DFT results

[MACE-MPA-0 (machine-learned potential)] ordered Ta0.5Nb0.5Mo4 (Cmmm): volume = 16.1 Å³ per atom